Task: estimate the r2SCAN+D3(BJ) result for the point defect Sb_Te (next to 3 Hf) in SnHfSe2Te2 (P3m1) (1 in 8).
Answer: density of states within about 0.4 eV of the Fermi level 0.293 states/eV per atom

Q: What does HSE06 hybrid DFT give for the point defect V_Ge^{×} (next to 2 Ge and 2 Sn) in ordered Sn0.25Ge0.75 (I-42d) (32-atom cell)?
A: The density of states within about 0.4 eV of the Fermi level is 0.156 states/eV per atom.

Task: estimate the r2SCAN meta-GGA result for GaRu2La5 (Fmmm).
Answer: density of states within about 0.4 eV of the Fermi level 0.859 states/eV per atom

Task: estimate the DFT (PBEsol) result for a neutral O interstitial in Ti3Cu2O (P4132) (24-atom cell).
Answer: density of states within about 0.4 eV of the Fermi level 0.826 states/eV per atom